Computed values

Task: estimate the r²SCAN+rVV10 result for a (213)-oriented tetragonal SnHgCu₂Te₄ surface (space group I4̄).
Answer: surface energy 0.48 J/m²

Q: What does DFT-HSE06 give for rhombohedral Pb₄GeTeS₄ (space group R3m)?
A: The calculated least direct gap is 0.88 eV and the calculated band gap with spin-orbit coupling is 0.49 eV.

Q: What does DFT-r2SCAN give for orthorhombic PtNi₂Si₄ (space group Pnma)?
A: The net magnetic moment is 0.00 μB per atom.

Q: What does DFT-r2SCAN give for monoclinic Zn₂MgSe₃ (space group Cc)?
A: The density is 4.55 g/cm³, the energy above competing phases is 12 meV/atom and the cohesive energy is 3.08 eV/atom.